Relaxed structures from a DFT study of the reaction Al(CH3)2Cl* → Al(CH3)2* + Cl* on Al-terminated θ-CuAl2(001) precovered with 3.8 (Cp) per nm²

They can include metastable forms and reference structures, such as a clean host or a free molecule. Learned potentials proposed many of the starting structures, and made any amorphous part.

A slab (Al80C35Cu30H35), relaxed in rev-vdW-DF2 with the first 60 atoms held:
180
Lattice="13.5152 0 0 0 13.5152 0 0 0 27.5" pbc="T T F"
Al 2.275 0.068 6
Al 5.474 0.428 6
Al 13.447 2.275 6
Al 3.131 2.635 6
Al 7.681 2.771 6
Al 10.88 3.131 6
Al 5.338 4.978 6
Al 8.537 5.338 6
Al 13.087 5.474 6
Al 2.771 5.834 6
Al 10.744 7.681 6
Al 0.428 8.041 6
Al 4.978 8.177 6
Al 8.177 8.537 6
Al 2.635 10.384 6
Al 5.834 10.744 6
Al 10.384 10.88 6
Al 0.068 11.24 6
Al 8.041 13.087 6
Al 11.24 13.447 6
Cu 0 0 7.218
Cu 9.461 1.352 7.218
Cu 5.406 2.703 7.218
Cu 1.352 4.055 7.218
Cu 10.812 5.406 7.218
Cu 6.758 6.758 7.218
Cu 2.703 8.109 7.218
Cu 12.164 9.461 7.218
Cu 8.109 10.812 7.218
Cu 4.055 12.164 7.218
Al 3.987 0.924 8.435
Al 7.186 1.284 8.435
Al 11.736 1.419 8.435
Al 1.419 1.779 8.435
Al 9.393 3.627 8.435
Al 12.591 3.987 8.435
Al 3.627 4.122 8.435
Al 6.826 4.482 8.435
Al 1.284 6.33 8.435
Al 4.482 6.69 8.435
Al 9.033 6.826 8.435
Al 12.232 7.186 8.435
Al 6.69 9.033 8.435
Al 9.889 9.393 8.435
Al 0.924 9.529 8.435
Al 4.122 9.889 8.435
Al 12.096 11.736 8.435
Al 1.779 12.096 8.435
Al 6.33 12.232 8.435
Al 9.529 12.591 8.435
Cu 0 0 9.653
Cu 9.461 1.352 9.653
Cu 5.406 2.703 9.653
Cu 1.352 4.055 9.653
Cu 10.812 5.406 9.653
Cu 6.758 6.758 9.653
Cu 2.703 8.109 9.653
Cu 12.164 9.461 9.653
Cu 8.109 10.812 9.653
Cu 4.055 12.164 9.653
Al 3.095 2.553 10.717
Al 5.543 0.395 10.793
Al 13.403 2.267 10.784
Al 7.697 2.771 10.817
Al 10.883 3.122 10.805
Al 13.07 5.46 10.847
Al 10.697 7.697 10.804
Al 8.175 8.546 10.805
Al 2.648 10.399 10.756
Al 0.089 11.228 10.777
Al 8.05 13.083 10.839
Al 2.224 0 10.894
Al 5.355 4.964 10.851
Al 8.558 5.356 10.871
Al 2.771 5.814 10.918
Al 0.451 7.983 10.87
Al 5.046 8.253 10.875
Al 10.403 10.887 10.9
Al 11.241 13.421 10.941
Al 5.871 10.794 10.96
Cu 9.484 1.361 12.019
Cu 5.458 2.681 12.127
Cu 1.321 4.116 12.132
Cu 10.761 5.386 12.137
Cu 12.221 9.444 12.094
Cu 4.02 12.187 12.107
Cu 6.858 6.747 12.154
Cu 2.772 8.08 12.153
Cu 8.174 10.801 12.173
Cu 13.486 13.459 12.217
Al 3.959 0.938 12.975
Al 1.398 1.794 13.008
Al 12.542 3.795 13.031
Al 4.546 6.489 12.992
Al 12.216 7.139 13.036
Al 1.137 9.787 12.967
Al 6.967 4.402 13.066
Al 4.096 9.937 13.128
Al 9.482 3.505 13.213
Al 3.468 3.653 13.202
Al 7.302 1.376 13.309
Al 10.056 9.39 13.303
Al 6.301 12.234 13.308
Al 9.199 12.757 13.294
Al 11.639 1.291 13.385
Al 1.297 6.403 13.359
Al 7.329 8.827 13.417
Al 12.503 11.509 13.366
Al 9.153 6.742 13.556
Al 1.897 12.353 13.634
C 5.093 10.064 14.892
C 4.47 5.515 14.972
C 9.408 0.133 15.129
H 0.545 7.7 15.069
C 10.726 0.953 15.223
C 8.264 1.184 15.226
C 3.524 4.396 15.206
H 8.623 5.136 15.188
C 6.288 9.123 15.163
C 5.69 11.466 15.158
H 4.117 6.498 15.343
H 3.216 0.035 15.398
H 2.454 4.55 15.368
C 5.751 5.019 15.42
H 11.286 5.252 15.418
C 1.257 6.931 15.418
C 10.57 10.544 15.386
H 9.606 11.046 15.378
C 11.883 11.203 15.374
H 6.642 5.632 15.508
H 5.995 8.118 15.507
H 4.958 12.211 15.501
H 0.869 1.341 15.636
C 10.301 2.298 15.637
C 8.935 2.429 15.628
C 9.162 6.025 15.563
C 2.261 13.043 15.619
H 4.326 9.863 15.674
H 11.996 12.234 15.725
C 4.253 3.34 15.807
C 10.759 9.216 15.792
C 12.818 10.191 15.829
H 11.496 0.532 15.889
H 7.427 0.883 15.877
C 5.602 3.716 15.919
H 2.912 8.382 15.949
H 10.981 3.084 15.969
H 8.422 3.318 15.996
H 13.353 5.239 15.972
C 10.533 5.756 16.021
H 9.967 8.492 15.976
C 12.143 9.001 16.041
H 0.362 10.369 16
H 9.334 12.934 15.966
C 1.164 0.391 16.088
H 3.823 2.389 16.126
C 7.146 9.894 16.096
C 6.81 11.209 16.082
C 0.693 5.856 16.246
C 2.344 7.492 16.222
H 6.391 3.093 16.332
H 12.567 8.068 16.401
H 3.07 11.165 16.622
C 2.328 11.962 16.615
H 7.324 11.991 16.645
C 8.522 6.691 16.707
H 7.973 9.458 16.657
H 7.482 7.007 16.761
C 0.59 13.335 17.197
C 10.693 6.257 17.29
C 1.443 5.744 17.394
C 2.454 6.771 17.389
C 1.318 12.134 17.527
C 9.444 6.83 17.717
H 13.254 0.211 17.753
H 11.614 6.243 17.872
H 1.309 4.997 18.176
H 3.182 6.942 18.181
H 1.09 11.471 18.361
H 9.267 7.309 18.679
